When cubic CuGaPtRh [F-43m, cubic] is calculated with r²SCAN, the ε2^inter(0.5 eV) is 15, the ε2^inter(0.75 eV) is 20, the ε2^inter(1 eV) is 24, the ε2^inter(1.25 eV) is 29, the ε2^inter(1.5 eV) is 24 and the ε2^inter(2 eV) is 23.